DFT results

SiHCl2 on Si-precovered (16.1 nm⁻²), Si-terminated CoSi2(111) (1.12 nm² surface supercell) was studied in optB88-vdW//rev-vdW-DF2 (remark: the same calculation in rev-vdW-DF2 missed its lab check on clean surfaces), where its formation energy (against HCl(g), SiH4(g) and H2(g)) equals -2.47 eV and its change in adsorption energy from the clean surface (positive if weaker) equals 0.19 eV.
Within r²SCAN+rVV10//rev-vdW-DF2, CH3CH(CH3)NC(CH3)(O)NCH(CH3)CH3* on Co(0001) (remark: the same calculation in rev-vdW-DF2 missed its lab check) is found to have a formation energy (against CH4(g), NH3(g), H2O(g) and H2(g)) of 6.62 eV.
Within RPBE//rev-vdW-DF2, CH3N(CH3)CHCH(CH3)O* on Si-terminated NiSi2(111) (remark: the same calculation in rev-vdW-DF2 missed its lab check) is found to have a formation energy (against CH4(g), H2O(g), NH3(g) and H2(g)) of 5.77 eV.
Within rev-vdW-DF2, Ti(NH)F adsorbed on N/Ti-terminated TiN(100) (remark: this method missed its lab check) is found to have a formation energy (against Ti(s), HF(g), NH3(g) and H2(g)) of -2.36 eV.
Within HSE, interstitial Cl in amorphous Ga-Zn oxide (Ga:Zn = 1:2) (at a site where it rests at charge -1 as a chloride ion, with Cl bonded to Zn at 2.23 Å, Zn at 2.55 Å, Zn at 2.76 Å, Zn at 2.85 Å, Fermi level at the conduction band minimum, against ½Cl2) (remark: a learned potential made the glass; not checked against measurements; one site in one model) is found to have a formation energy (charge -1) of -0.45 eV.
Within RPBE//rev-vdW-DF2, CH3CH2O* on W(110) (remark: the same calculation in rev-vdW-DF2 missed its lab check) is found to have a formation energy (against CH4(g), H2O(g) and H2(g)) of 1.04 eV.
Within RPBE//rev-vdW-DF2, CH3CH adsorbed on the Mo/N-terminated (001) surface of β-Mo2N (remark: the same calculation in rev-vdW-DF2 missed its lab check) is found to have a formation energy (against CH4(g) and H2(g)) of 2.04 eV.
the cyclic adsorbate cyclo[C(CH2CH3)CH2CH2CH2CHCH] on a Ru(0001) slab was studied in RPBE//rev-vdW-DF2 (remark: the same calculation in rev-vdW-DF2 missed its lab check), where its formation energy (against CH4(g) and H2(g)) equals 8.04 eV.
Within r²SCAN+rVV10//rev-vdW-DF2, SiH2F adsorbed on Si-terminated tetragonal MoSi2(112) (remark: the same calculation in rev-vdW-DF2 missed its lab check) is found to have a formation energy (against HF(g), SiH4(g) and H2(g)) of -2.01 eV.
Within RPBE//rev-vdW-DF2, Ti(CH3C(CH2)CH3)CpCl2 adsorbed on Al-terminated γ-TiAl(110) (remark: the same calculation in rev-vdW-DF2 missed its lab check) is found to have a formation energy (against Ti(s), CH4(g), HCl(g) and H2(g)) of 7.31 eV.
Within r²SCAN+rVV10//rev-vdW-DF2, Ni(EtCp) adsorbed on Ni-terminated δ-Ni2Si(100) (axes b < a < c) (remark: the same calculation in rev-vdW-DF2 missed its lab check) is found to have a formation energy (against Ni(s), CH4(g) and H2(g)) of 5.76 eV.
Within HSE, interstitial oxygen in amorphous indium gallium oxide (In:Ga = 3:1) (site hosting a peroxide anion at net defect charge 0, cation–O distances 1.96 Å (Ga) and 2.20 Å (In) for one atom, 1.88 Å (Ga) and 2.56 Å (In) for the other, electron chemical potential at the CBM, ½O2 reference state) (remark: a learned potential made the glass; not checked against measurements, and a related check on crystals missed; one site in one model) is found to have a formation energy (charge 0) of 0.90 eV and a formation energy (charge -2) of -0.43 eV.
an O vacancy near the interface of amorphous HfO2 on monolayer WS2 (4.2 Å into the amorphous HfO2 from interface 1, at a site bonded to 3 Hf, Fermi level at the VBM of monolayer WS2, against O2 molecules) was studied in r²SCAN+rVV10 (remark: one site in one model; not checked against measurements), where its formation energy (charge +1) equals 4.39 eV and its formation energy (charge 0) equals 6.40 eV.
cyclo[CH(SiH2)CHCHCHCH] adsorbed on Si-terminated TiSi(210) (axes b < c < a) was studied in r²SCAN+rVV10//rev-vdW-DF2 (remark: the same calculation in rev-vdW-DF2 missed its lab check), where its formation energy (against SiH4(g), CH4(g) and H2(g)) equals 5.22 eV.
CH2C(CH2)N adsorbed on Ni/Si-terminated NiSi(111) was studied in r²SCAN+rVV10//rev-vdW-DF2 (remark: the same calculation in rev-vdW-DF2 missed its lab check; the surface itself rearranges), where its formation energy (against CH4(g), NH3(g) and H2(g)) equals 2.09 eV.
Within optB88-vdW//rev-vdW-DF2, adsorbed atomic B on Al-terminated RuAl(100) (remark: the same calculation in rev-vdW-DF2 missed its lab check) is found to have a formation energy (against BH3(g) and H2(g)) of 0.77 eV.
Within r²SCAN, interstitial H near the interface of HfO2 on Si(001) (3.7 Å into the Si from interface 1, the upper (001) face of Si against HfO2, bonded to 2 Si at charge +1, bonded to 1 Si at charge -1, Fermi level at the VBM of Si, against H2 molecules) (remark: one site in one model; not checked against measurements) is found to have a formation energy (charge +1) of 0.94 eV and a formation energy (charge 0) of 1.45 eV.
oxygen vacancy near the a-SiO2/a-InGaZnO4 interface (model 2) (at a depth of 2.3 Å in amorphous InGaZnO4 from interface 1, with 1 Ga, 1 In and 1 Zn nearest neighbors, E_F = E_VBM of a-InGaZnO4, relative to molecular O2) was studied in r²SCAN (remark: one site in one model; not checked against measurements), where its formation energy (charge +1) equals 3.00 eV.
I-precovered Rh(111) (2.5 I per nm²) with adsorbed CH3C(O)CHC(CH2)O (1.57 nm² surface supercell) was studied in r²SCAN+rVV10//rev-vdW-DF2 (remark: the same calculation in rev-vdW-DF2 missed its lab check on clean surfaces; the slab's lower magnetic state isn't used), where its formation energy (against CH4(g), H2O(g) and H2(g)) equals 4.68 eV.
tungsten vacancy in amorphous Ru46W28N26 (mean of the per-site values) was studied in PBEsol on r²SCAN geometries (remark: not checked against measurements; a learned potential made the glass; only 2 sites gave a value; sites were chosen for an easy hop of the host's atom), where its formation energy (against bulk W) equals 2.45 eV.
interstitial O in amorphous In-Ga-Zn oxide (In:Ga:Zn = 1:3:2) (at a site where it rests at charge 0 as a peroxide ion, with O bonded to Ga at 1.87 Å, Zn at 2.03 Å, and O bonded to Zn at 2.13 Å, In at 2.20 Å, Fermi level at the conduction band minimum, against ½O2) was studied in DD-PBE0 (remark: a learned potential made the glass; not checked against measurements, and a related check on crystals missed; a single hole may be bound too weakly; one site in one model), where its formation energy (charge -1) equals -0.27 eV.
Al(CH3CH(CH2)CH3)3I/Al3Sc(111) (Al/Sc termination) was studied in r²SCAN+rVV10//rev-vdW-DF2 (remark: the same calculation in rev-vdW-DF2 missed its lab check; an adsorbate has partly split), where its formation energy (against Al(s), CH4(g), HI(g) and H2(g)) equals 5.61 eV.
Within RPBE//rev-vdW-DF2, CH3C(O)2CC(C)O* on Mo(110) (remark: the same calculation in rev-vdW-DF2 missed its lab check; some starts fell apart, so it may be short-lived) is found to have a formation energy (against CH4(g), H2O(g) and H2(g)) of 6.43 eV.
V_O near the Al2O3/Al0.25Ga0.75N(0001) interface (3.6 Å from the Ga-face Al0.25Ga0.75N (0001) interface (interface 1) into the amorphous Al2O3, bonded to 3 Al, E_F at the Al0.25Ga0.75N VBM, O2-molecule reservoir) was studied in HSE (remark: one site in one model; not checked against measurements), where its formation energy (charge 0) equals 6.28 eV.